First-principles data

crystal & space group & functional & lightness in the CIE L*a*b* color space & a* coordinate in CIELAB color space & CIELAB yellow-blue coordinate b* & chroma (C*ab) \\
\hline
WFe4Rh & F-43m, cubic & r²SCAN & 83 & -1 & 5 & 5 \\
YNi3P2 & C2/m, monoclinic & r²SCAN & 74 & 0.00 & 6 & 6 \\
AgAl6 & R-3m, rhombohedral & r²SCAN & 95 & -1 & 0.00 & 1 \\
Ca2YZn2 & P4/mbm, tetragonal & r²SCAN & 83 & 4 & -3 & 5 \\
Ba3Ir2Ga4 & C2/m & r²SCAN & 73 & 1 & -2 & 2 \\
NpRh2Ge2 & I4/mmm, tetragonal & r²SCAN & 73 & 4 & 0.00 & 4 \\
Zr4CNS2 & P-3m1, trigonal & r²SCAN & 77 & 0.00 & 8 & 8 \\
Y4SnCSb & Cmcm, orthorhombic & r²SCAN & 70 & -2 & 2 & 3 \\
NbNiB & Cmcm, orthorhombic & r²SCAN & 79 & 0.00 & 2 & 2 \\
Ti6RhAs2 & P-62m & r²SCAN & 79 & 3 & 6 & 7 \\
CaRh4Sb2 & P42/mnm, tetragonal & r²SCAN & 82 & 1 & 6 & 6 \\
K3Ag2SnCl9 & P-3m1 & r2SCAN+rVV10 & 41 & -3 & -2 & 4 \\
Y8GeSe3S4 & R-3m, rhombohedral & r²SCAN & 60 & 3 & 10 & 11 \\
PdZn & C2/m, monoclinic & r²SCAN & 81 & 1 & 8 & 8 \\
V3SiC2 & P63/mmc, hexagonal & r²SCAN & 70 & 6 & -3 & 7 \\
BaPdGa & C2/m, monoclinic & r²SCAN & 81 & 1 & 15 & 15 \\